Calculated properties

crystal & symmetry & system & theory & d$_{NN}$(Ti–As) at q = +1 [Å] & Ti off-site displacement, q = +1 [Å] & d$_{NN}$(Ti–As) at q = 0 [Å] & Ti off-site displacement, q = 0 [Å] & d$_{NN}$(Ti–As) at q = -1 [Å] & Ti off-site displacement, q = -1 [Å] \\
\hline
Al8SbAs7 & F-43m & Ti on Al's site, an ordered alloy, on the 16e site with 4 As neighbours at a mean 2.48 Å & DD-RSH-CAM & 2.49 & 0.04 & 2.55 & 0.03 & 2.60 & 0.01 \\